Computed values

## the product complex of the gas-phase ligand exchange WH2F4 + AlH3 → WH3F3 + AlH2F, singlet
ωB97X-D3(BJ) results
distance between the W and F atoms whose bond is broken in the reaction: 2.15 Å
bond order (Mayer) of the W–F bond broken on going from reactants to products: 0.31
distance between the Al and H atoms whose bond is broken in the reaction: 4.25 Å
bond order (Mayer) of the Al–H bond broken on going from reactants to products: 0.00
W–H distance (bond formed in the reaction): 1.68 Å
W–H Mayer BO (bond made in the reaction): 0.93

## first-order saddle point along the gas-phase silylation pathway from WOF4 + SiHCl3 to WO(SiCl3)F3 + HF, singlet path
ωB97X-V results
W···F separation in the bond undergoing cleavage: 2.14 Å
breaking-bond W-F MBO: 0.43
H···Si separation in the bond undergoing cleavage: 1.83 Å
breaking-bond H-Si MBO: 0.38
length of the developing tungsten–silicon bond: 2.90 Å
Mayer bond order of the forming W-Si bond: 0.46

## gas-phase conversion of W(CH3O)2F4 to W(CH3O)3F3 via protonolysis by CH3OH with release of HF
ωB97X-D3(BJ) results
bond length r(W–F) (reactant 1, reacting bond): 1.89 Å
W–F Mayer bond order in the first reactant (reacting bond): 0.95
net charge on the W atom in reactant 1 by Hirshfeld partitioning: 0.91 e
length of the reacting H–O bond in the second reactant: 0.96 Å
Mayer bond order of the second reactant's reacting hydrogen–oxygen bond: 0.98

## gas-phase conversion of WCl4F to WCl3F2 via protonolysis by HF with release of HCl
ωB97X-D3(BJ) results
W-F distance (new bond, first product): 1.82 Å
MBO of the newly formed W–F bond in product 1: 1.10
Hirshfeld partial charge on the W atom of the first product: 0.70 e
r_H–Cl (new bond in product 2): 1.28 Å
Mayer bond index for the H-Cl bond formed in the second product: 0.99

## gas-phase ligand-exchange reaction WH(O)F3 + SiH4 → WH2(O)F2 + SiH3F
ωB97X-D3(BJ) results
bond length r(W–F) (reactant 1, reacting bond): 1.85 Å
W–F Mayer bond order in the first reactant (reacting bond): 1.03
net charge on the W atom in reactant 1 by Hirshfeld partitioning: 0.90 e
length of the reacting Si–H bond in the second reactant: 1.48 Å
Mayer bond order of the second reactant's reacting silicon–hydrogen bond: 0.96
Hirshfeld charge at the Si center of the second reactant: 0.29 e